DFT results

Q: What does GGA-PBEsol give for a neutral Y vacancy in a sheet of YHSe2 (32-atom cell) (remark: doubtful)?
A: The VBM depth below vacuum is 4.95 eV.

Q: What does GGA-PBEsol give for a (11-20)-oriented surface of RbHgTlCl6 [P312, no. 149] (thickness t = 13.6 Å)?
A: The VBM depth below vacuum is 7.41 eV.

Task: estimate the GGA-PBEsol result for the (100) surface of MgZn4Se5 [I-4] (18.0 Å film).
Answer: VBM depth below vacuum 5.77 eV

Task: estimate the GGA-PBEsol result for a (311)-oriented surface of fluorite CaF2 (thickness t = 21.2 Å).
Answer: VBM depth below vacuum 7.36 eV
When CaF2 (Fm-3m) is measured, the ionisation energy is 11.96 eV (printed as work function, counted from valence band top).

Task: estimate the TASK result for a (001)-oriented surface of ullmannite-type IrBiTe (thickness t = 13.0 Å).
Answer: VBM depth below vacuum 4.52 eV

Task: estimate the r2SCAN+D3(BJ)-ATM result for a (010)-oriented surface of In3Se2S2 [C2/m, no. 12] (thickness t = 7.7 Å).
Answer: VBM depth below vacuum 6.02 eV

Task: estimate the r²SCAN result for a (001)-oriented surface of Ag2TeO3 [P21/c, no. 14] (thickness t = 7.2 Å).
Answer: VBM depth below vacuum 4.94 eV

Task: estimate the HSE06 result for the (100) surface of BaCaSi [Pnma] (12.7 Å film).
Answer: VBM depth below vacuum 3.74 eV

Q: What does r²SCAN give for a (11-20)-oriented surface of HfTeH2 [R3m, no. 160] (thickness t = 8.9 Å)?
A: The VBM depth below vacuum is 4.99 eV.

Q: What does GGA-PBEsol give for the (110) surface of Tl2S2Te [Cmc21] (11.9 Å film)?
A: The VBM depth below vacuum is 4.58 eV.

Q: What does HSE12 give for a (100)-oriented surface of Pb4SnSe5 [C2/m, no. 12] (thickness t = 12.4 Å)?
A: The VBM depth below vacuum is 4.92 eV.

Task: estimate the GGA-PBEsol result for the (001) surface of cubic Zr2C [Fd-3m] (4.7 Å film).
Answer: VBM depth below vacuum 3.64 eV

Task: estimate the HISS+SOC result for a (11-20)-oriented surface of HgP2 [Cm, no. 8] (thickness t = 6.7 Å).
Answer: VBM depth below vacuum 5.07 eV

Task: estimate the rVV10 result for a two-dimensional crystal of InSb3S6 [Cmc21, no. 36] (2L).
Answer: VBM depth below vacuum 6.04 eV

Task: estimate the GGA-PBEsol result for the (010) surface of Sr2GeNAs [P21/m] (7.9 Å film).
Answer: VBM depth below vacuum 2.99 eV

Q: What does MGGAC give for the (110) surface of antifluorite Mg2Ge [Fm-3m] (13.5 Å film)?
A: The VBM depth below vacuum is 4.26 eV.

Q: What does r2SCAN+D4 give for a sheet of CaTlBr3?
A: The VBM depth below vacuum is 6.77 eV.

Task: estimate the HSEsol result for a (110)-oriented surface of Fr2Se [Fm-3m, no. 225] (thickness t = 8.9 Å).
Answer: VBM depth below vacuum 3.49 eV

Task: estimate the r2SCAN+D3(BJ)-ATM result for a (001)-oriented surface of barite (BaSO4) (thickness t = 7.1 Å).
Answer: VBM depth below vacuum 7.01 eV

Q: What does rVV10 give for a two-dimensional crystal of HfSe2 [R-3m, no. 166] (4L)?
A: The VBM depth below vacuum is 5.65 eV.

Task: estimate the TASK result for a two-dimensional crystal of TaTe4I [P-1, no. 2] (2L).
Answer: VBM depth below vacuum 5.16 eV

Task: estimate the HISS result for a (110)-oriented surface of NaCl-type SrS (thickness t = 6.3 Å).
Answer: VBM depth below vacuum 4.58 eV

Task: estimate the HSE06 result for a (010)-oriented surface of NaSnF2Br [P21/m, no. 11] (thickness t = 8.1 Å).
Answer: VBM depth below vacuum 6.21 eV

Q: What does HISS give for a two-dimensional crystal of Ge6SnSe8 [R-3, no. 148] (1-layer)?
A: The VBM depth below vacuum is 6.06 eV.